Computed values

Ir6MgSc5 in Immm by r2SCAN meta-GGA → field gradient Vzz (Mg) 0.03 ×10²¹ V/m²